Within PBEsol+DMFT, Ba2CoB2O6 (C2/m) (remark: not the ground state) is found to have a largest paramagnetic-state d-shell local moment at long times of 2.905 Bohr magnetons and a maximum equal-time d-shell moment of 2.922 Bohr magnetons.

A V(Bi)^{×} center in BiCa2I (#166) (28 atoms per supercell, pure elements as reference) was studied in PET-OMat-S (machine-learned potential), where its formation energy equals 2.99 eV.

Cu substituting for Nb (site 2 of 2) in NbIr (Pmma) (1 in 12) was studied in r2SCAN+SOC, where its electronic density of states near the Fermi level (within about 0.4 eV) equals 0.758 states/eV per atom.

Within GGA-PBEsol, a ReSrO3(110) slab (#12) (15.6 Å thick) is found to have a surface energy of 0.78 J/m2.